First-principles data

formula & symmetry & system & functional & remark & result \\
\hline
W3Mo & C2/m & neutral W vacancy (site 3 of 3), 32-atom cell & DFT (r2SCAN) & - & average outward breathing displacement of the defect's nearest neighbours -0.016 Å; displacement d_max of the most displaced host atom 0.038 Å \\
monoclinic MgSiPAs & Cc & (010) slab, 16.5 Å film & DFT (r2SCAN) & - & ionization energy 5.50 eV \\
monoclinic Pb3SnTe2Se2 & C2/m & - & DFT (r2SCAN) & - & unit-cell parameter a 7.736 Å; b 4.468 Å; lattice parameter c 14.80 Å; density ρ 7.604 g cm⁻³; mean nearest-neighbour distance 3.129 Å; average distance between Te and its 6 nearest neighbours 3.212 Å \\
monoclinic Ni2VPO7 & Cm & point defect v_O^0 (site 3 of 5), 33-atom cell & HLE17 & - & net spin magnetization integrated over the cell 11.99 Bohr magnetons; largest on-site spin moment 1.626 Bohr magnetons \\
monoclinic manganese iron silicide MnFeSi2 & P21 & (100) slab, 4.4 Å film & DFT-PBEsol & - & workfunction 4.44 eV \\
tetragonal Hg2SiS4 & I-42m & (101) slab, 5.0 Å film & hybrid DFT (HSE06) & - & CBM depth below vacuum 3.75 eV \\
BaAg4Zn4 & I4/m & (001) surface, 9.1 Å film & DFT-PBEsol & doubtful & density of electronic states g(E) within roughly 0.2 eV on either side of the Fermi level 0.397 states/eV per atom \\
orthorhombic gold tin bismuth antimonide Au3SnBiSb & Cmcm & - & HISS & - & density of electronic states g(E) within roughly 0.4 eV on either side of the Fermi level 0.324 states/eV per atom \\
orthorhombic barium strontium silicide BaSrSi & Pnma & - & GW (G₀W₀@r²SCAN) & - & calculated band gap Eg 0.37 eV \\
orthorhombic AgSbS & Pnma & (100) slab, 6.2 Å film & mBEEF & - & calculated band gap Eg 0.65 eV \\
orthorhombic zinc metasilicate & Pnma & - & DFT-PBEsol & - & calculated largest energy gap near the Fermi level 3.787 eV; calculated electronic gap between occupied and empty levels 3.787 eV \\
cubic AgTeF6 & Fm-3m & (001) slab, 8.6 Å film & hybrid DFT (HSE06) & - & calculated band gap Eg 0.00 eV \\